First-principles data

crystal, symmetry, method, remark, "energy of mixing ΔE_mix (reference states: Mg3SiO and Mg3SiS, both in space group Imma) [meV atom⁻¹]"
Mg6Si2SO, C2/m, vdW-DF2, doubtful: it relaxed to a cell whose proportions differ from the given one's by over 8%, 31.71